Simulation summary

clean Cu(111) surface, surface Cu atom (bonded to 9 Cu, and to Al of the adsorbate; level with the adsorbate-free surface's top heavy atom; one of 2 alike) beside the adsorbed product of the step AlHMe2 → AlMe2* + H*, coverage 1.14 per nm² by r2SCAN ΔSCF on r2SCAN+rVV10 geometries (remark: its lab check passed, but had no case like this; the product may have lower forms) → Cu 2p3/2 core-level binding energy (CLBE, Fermi-level reference, aligned to one measured peak) 932.69 eV, ΔBE(Cu 2p3/2) vs. the substrate peak -0.12 eV, initial-state contribution to the Cu 2p3/2 core-level shift relative to the substrate peak -0.20 eV, Cu 2p3/2 XPS shift due to final-state effects, measured from the substrate's own peak 0.08 eV
the reaction Ni(CH3CH(CH2)CH3)Cl* → NiCl* + CH3CH(CH2)CH3* on Al-terminated NiAl(100) by rev-vdW-DF2 (remark: this method missed its lab check; the saddle has no imaginary mode on a rigid slab) → energy barrier for the surface reaction from the adsorbed initial state 0.45 eV
A-type La2O3, Ge substitutional on La next to a Si substitutional on La, charge +1, spin 1/2, about C1 symmetry, nucleus: La with 7 O at 2.33 to 2.76 Å, 3.44 Å from the atom with the most spin, mean of 2 alike by r2SCAN on HSE06 geometries (remark: this charge is never the stable one) → net unpaired spin inside the atomic Voronoi polyhedron 0.003 electrons
pre-reactive complex for the protonolysis reaction Ti(CH3O)Br3 + CH3OH → Ti(CH3O)2Br2 + HBr in the gas phase, singlet by PBE0-D3(BJ)//ωB97X-D3(BJ) (remark: not checked against measurements) → 298 K enthalpy referenced to the isolated reactants -51.2 kJ mol⁻¹
interstitial hydrogen near the interface between GeO2 and Ge(111), 1.2 Å into the amorphous GeO2 from interface 1, bonded to 1 O at charge +1, bonded to 1 O at charge -1 by HISS (remark: one site in one model; the H stays a proton, with its electrons on the stack's own atoms; the same calculation in HSE06 missed its lab check) → +1/-1 trap level above the germanium valence band edge 0.79 eV
ZrSi2 (space group Cmcm), dissolved Li, rich limits set by the pure elements or spontaneous vacancies, ignoring other compounds by optB86b-vdW on r2SCAN geometries (remark: not checked against measurements) → equilibrium E_a for interstitial diffusion from the ground-state site, Zr-rich 3.55 eV, equilibrium E_a for interstitial diffusion from the ground-state site, Si-rich 2.58 eV
the reaction CH3CH2I* → C2H5* + I* on Ru(0001) precovered with 2.0 CH2CHCHCH2 per nm², 1.02 nm² cell by harmonic transition-state theory on RPBE//rev-vdW-DF2 (remark: the barrier may be too low, as DFT didn't follow the whole path; any barrier to entering the layer is left out) → log₁₀ of the reaction probability per gas-surface collision at 300 °C, without blocking by the layer -3.4
CH3N(a) → CH2N(a) + H(a) on CoSi2(110)-Co/Si by optB88-vdW//rev-vdW-DF2 (remark: the same calculation in rev-vdW-DF2 missed its lab check) → energy barrier for the surface reaction from the adsorbed initial state 1.26 eV
amorphous Ga-Zn oxide (Ga:Zn = 1:1), O atom (bonded to 1 Ga and 2 Zn; 3.05 Å from the defect) at interstitial H (charge -1; as H on metal; nearest metals Zn at 1.6 Å, Zn at 1.8 Å, Ga at 3.1 Å, Ga at 3.1 Å and Zn at 3.3 Å) by LAK on r2SCAN geometries (remark: such values missed their lab check; a learned potential made the glass; usually not the lowest form at this charge) → ¹⁷O QCC (C_Q) 5.00 MHz
gas-phase dissociation CrO2H(NMe2) → CrO2H + NMe2 by PBE0-D3(BJ)//ωB97X-D3(BJ) (remark: not checked against measurements; the double hybrid and the other functionals disagree) → bond strength (BDE, 0 K) 3.13 eV
α-AlF3(01-12), five-coordinated site, ligand transfer F* + Ga(NMe2)3 → NMe2* + GaF(NMe2)2, which hands NMe2 to a top Al atom (originally bonded to 5 F), 1.92 nm² cell by r2SCAN+rVV10 (remark: the saddle may be that of another motion) → zero-point vibrational energy correction to the barrier from the adsorbed state -0.07 eV, zero-point contribution to the energy of the transition state above the separated reactants 0.02 eV
gaseous SiCl2(CO), name: carbonyldichlorosilicon by binary-encounter-Bethe (BEB) theory on Hartree-Fock orbitals with an ωB97M-V threshold (remark: this method missed its lab check) → total electron ionization (EI) cross-section maximum 11.8 Å²